Calculated properties

Calculations on HfZrNi<sub>2</sub>Au<sub>2</sub>Si<sub>4</sub> in P-4m2, #115 (2 + 2 superlattice) with r²SCAN-L (remark: doubtful: it includes the strain energy of another functional's geometry) yield a heat of formation of -0.4 eV per atom.
Calculations on Mo<sub>2</sub>BC<sub>2</sub> in Imm2, #44 with r²SCAN yield a heat of formation of 0.2 eV per atom.
Calculations on Ag<sub>3</sub>Pt in Pm-3m, #221 with r²SCAN yield a heat of formation of 0.0 eV per atom.
Calculations on MgCdScN in P2/m (1 + 1 superlattice) with r²SCAN yield a heat of formation of -0.1 eV per atom.
Calculations on NaPoS2 in I41/amd with r²SCAN yield a heat of formation of -0.6 eV per atom.
With r²SCAN, we obtain for rhenium ditelluride (ReTe<sub>2</sub>) in P6<sub>3</sub>/mmc, #194 (remark: doubtful: it includes the strain energy of another functional's geometry) a heat of formation of 0.1 eV per atom.
With rMS-RPBEl, we obtain for ditantalum silicide (Ta<sub>2</sub>Si) in I4/mcm, #140 (remark: doubtful: it includes the strain energy of another functional's geometry) a heat of formation of -0.5 eV per atom. Measurements on it find a formation enthalpy of -0.434 eV/atom (298 K).
Calculations on TlAlPAs in Pmm2, #25 with DFT-LDA (remark: doubtful: it includes the strain energy of another functional's geometry) yield a heat of formation of -0.1 eV per atom.